First-principles data

Compound, Space group, Functional, Formation energy per atom [eV/atom]
Zr2SrBaO6, "R3m, #160", DFT (PBEsol), -3.35